Computed values

Si(111) surface with each topmost Si atom bonded to one Cl atom, etch step (*Si)3SiCl + MeOH(g) → (*Si)3Si(OCH3) + HCl(g) (MeOH replacing Cl), 1.15 nm² surface cell by transition-state theory on RPBE//r2SCAN+rVV10 (remark: r2SCAN+rVV10 missed its lab check on barriers) -> log10 reaction rate (s⁻¹ per free site, from gas, 1 Torr, 25 °C) -44.2, log10 reaction rate (s⁻¹ per free site, from gas, 1 Torr, 250 °C) -24.9, log10 reaction rate (s⁻¹ per free site, from gas, 1 Torr, 600 °C) -14.6
C54-titanium disilicide, diffusion of the Ta_Ti-V_Ti complex, path: the lowest for long-range travel by RPBE (remark: not checked against measurements) -> barrier height for migration 4.64 eV
gaseous B(NHMe)3, name: tris(methylamino)borane by ωB97M-V//ωB97X-D3(BJ) (remark: not checked against measurements) -> AIE 8.04 eV
4H-SiC in P63mc, B on C's site next to B on Si's site, 4H polytype, charge -1, spin 1/2, on the hexagonal site of Si and the quasi-cubic site of C, about Cs symmetry, nucleus: B with 3 C at 1.69 to 1.70 Å, part of the defect, 2.05 Å from the atom with the most spin by HSE06 -> boron-11 quadrupole coupling constant (QCC) 1.85 MHz, ηQ 0.01, net spin within the atom's Voronoi cell 0.217 electrons, Ns↑ − Ns↓ in the atom's PAW sphere 0.008 electrons, p contribution to the site's PAW-sphere spin magnetisation 0.119 electrons
polar orthorhombic (Pca21) HfO2 with Sc on 12.5% of the cation sites and Nb on 12.5% of the cation sites, zero pressure, one Hf24Sc4Nb4O64 SQS by r2SCAN+rVV10 -> cell volume divided by the number of cation sites 32.74 Å3, average anion off-centering along the polar direction, relative to the fluorite sites 0.286 angstrom
Cl loss from adsorbed MoCl4 to give MoCl3* and Cl* on β-Mo2N(001) with Mo/N termination by r2SCAN+rVV10//rev-vdW-DF2 (remark: this method puts whole depositions too far uphill; may include the slab's own magnetism) -> reaction energy E_rxn, non-interacting separate adsorbates 0.51 eV
Mo-substituted ZnO (P63mc, Zn-site dopant fraction 2.78%, dopant concentration 1.2×10²¹ cm⁻³), periodically repeated neutral impurity with 3m point symmetry, at the pure host's r2SCAN lattice constants, SOC not included by LAK on r2SCAN geometries (remark: not checked against measurements) -> calculated mean energy of the majority-spin Mo d level in the gap (above the valence band edge) 0.82 eV, calculated bottom of the majority-spin Mo d level in the gap (above the valence band edge) 0.8 eV, calculated top of the majority-spin Mo d level in the gap (above the valence band edge) 0.850 eV, filling of the majority-spin Mo d level in the gap 100 %, share on Mo of the majority-spin Mo d level in the gap 68 %
an isolated pair of neutral Zn and Pb atoms, lowest electronic state found by scalar-relativistic r2SCAN -> highest occupied molecular orbital (HOMO) energy at r = 2.4 Å -4.44 eV
the reaction Ti(Cp)* → Ti* + (Cp)* on N/Ti-terminated TiN(100) by r2SCAN+rVV10//rev-vdW-DF2 (remark: this method puts whole depositions too far uphill) -> reaction energy E_rxn, non-interacting separate adsorbates 2.02 eV
Ru at the Σ13 symmetric tilt grain boundary of fcc Cu with boundary plane (431) and tilt axis [-111], solute on the roomiest Cu site, 0.98 nm² of boundary per solute atom by r2SCAN (remark: this method missed its lab check) -> segregation energy ΔE_seg from a bulk Cu substitutional site (negative if bound) -0.12 eV
Ru(0001) (clean surface), Al atom (bonded to 2 C and Cl, and to 3 Ru of the surface) of intact adsorbed AlMe2Cl, adsorbed at a surface density of 0.99 × 10¹⁴ per cm² by PBEsol ΔSCF on r2SCAN+rVV10 geometries (remark: its lab check passed, but had no case like this; its calibration, in a metal, may not carry over; at best metastable, as a reacted form is lower) -> binding energy of the Al 2p3/2 photoemission line (zero at the Fermi level, calibrated using one measured line) 72.81 eV
Si0.5Ge0.5(100), with OH on each dimer's Si and H on its Ge, on alternate sides of the row, C atom (in C5H8O2; bonded to 3 H and C; one of 2 alike) of reacted acetylacetone (enol) (inserted into a surface Ge-Si bond), coverage 0.82 per nm² by r2SCAN+rVV10 (remark: one random arrangement of the alloy; other products may be lower) -> C-H bond distance 1.09 angstrom, d(C–C) 1.52 angstrom, perpendicular height above the outermost heavy atom of the adsorbate-free substrate 0.9 angstrom
Au adatom (on S face) on free-standing Janus 2H-MoSSe monolayer by rev-vdW-DF2 (remark: not checked against measurements) -> neutral-state formation energy with face-centred cubic gold as the reference phase 2.42 eV
the gas-phase reaction HfCl3(NHEt) → HfHCl3 + HN=CHMe by CCSD(T)//PBE0-D3(BJ) (remark: not checked against measurements; the saddle lies below the separated products) -> single-step enthalpy barrier at 298 K 169.3 kJ mol⁻¹
Li-Nb co-doped wurtzite GaN with 8.33% Li and 8.33% Nb on the cation sites, zero pressure, one Ga40Li4Nb4N48 SQS by r2SCAN (remark: not checked against measurements) -> kt² 1.3 %
gas-phase dissociation CH2FCH=CH2⁺ → allyl⁺ + F, parent molecule: 3-fluoropropene, allyl: allyl radical by ωB97M-V//ωB97X-D3(BJ) (remark: not checked against measurements) -> D(0 K) 2.39 eV
amorphous In-Ga-Zn oxide (In:Ga:Zn = 2:3:1), O atom (neighbours Zn at 1.96 Å (which has 4 O), Zn at 2.02 Å (4 O), In at 2.15 Å (5 O), In at 2.20 Å (5 O)), defect-free, quenched sample 1 by r2SCAN (remark: not checked against measurements; a learned potential made the glass) -> initial-state ΔBE(O 1s) vs. the O mean in the defect-free film 0.33 eV
a-Al2O3 functionalized with OH at 7.2 groups/nm², C atom (in C2H2; bonded to H and C, and to Al of the surface) of reacted C2H2 (turned into C2H3O (with OH from the slab, on Al)), adsorbed at a surface density of 0.90 × 10¹⁴ per cm² by r2SCAN on r2SCAN+rVV10 geometries (remark: one small patch, and a learned potential made the glass; the surface is metastable, as it has a lower form; other products may be lower) -> Bader effective charge of carbon in the ground state -0.38 e, QTAIM charge of C in the presence of the core hole, including the hole's charge -1.40 e, number of electrons gained by the adsorbate on core-hole formation from Bader analysis, which overestimates the charge transfer 0.30
the reaction Hf(NH)Br2* → HfBr2* + NH* on Hf/N-terminated HfN(100) by RPBE//rev-vdW-DF2 (remark: this method puts whole depositions too far uphill; the program warned about an electronic state) -> reaction energy E_rxn, non-interacting separate adsorbates 1.29 eV
amorphous InGaZnO4 (cooled at 270 K/ps), O atom (bonded to 2 Ga and 1 Zn; 2.75 Å from the defect) at an O vacancy holding two H (charge 0; as two H on metals; the missing O was bonded to 2 In and 2 Ga; nearest metals Ga at 1.8 Å, In at 2.1 Å, Ga at 2.4 Å, In at 2.5 Å and In at 3.6 Å) by HSE06 on r2SCAN geometries (remark: such values missed their lab check; a learned potential made the glass) -> ¹⁷O QCC (C_Q) -4.44 MHz
reaction Ir(acac)2* + O* → Ir(acac)* + CH3C(O)2CHC(CH3)O* on Ir(211), acac: acetylacetonate by optB88-vdW//rev-vdW-DF2 (remark: the same calculation in rev-vdW-DF2 missed its lab check; the barrier may be far too high, as the path may not begin at the reactant's lowest pose) -> activation barrier from reactants adsorbed at infinite separation 2.15 eV
parallel-stacked bilayer InSe halfway between the AbbA BccB and AbbA CaaC stackings, at 8 GPa vertical pressure, sites listed from the bottom up, capitals for anions by HSE06-D3(BJ) on r2SCAN+rVV10 geometries (remark: not checked against measurements; sensitive to the layer spacing, which this method didn't relax) -> energy (enthalpy) relative to AbbA BccB stacking 126.86 meV per unit cell
Ag interstitial in a-SiO2, charge state +2, ground-state site in each structural model, averaged over models by r2SCAN (remark: a learned potential made the glass; an electronic state is unsure) -> QB(Ag) 0.96 e, total spin magnetic moment 1 Bohr magnetons
Mo(110)-(2×1)-O (θ = 1/2, 3-fold hollow sites), Ru atom (bonded to 7 C) of intact adsorbed tricarbonyl(2,3-dimethylbutadiene)ruthenium, adsorbed at a surface density of 0.89 × 10¹⁴ per cm² by r2SCAN on r2SCAN+rVV10 geometries (remark: at best metastable, as a reacted form is lower) -> Bader effective charge of ruthenium in the ground state 0.70 e, QTAIM charge of Ru in the presence of the core hole, including the hole's charge 0.32 e, number of electrons gained by the adsorbate on core-hole formation from Bader analysis, which overestimates the charge transfer 0.94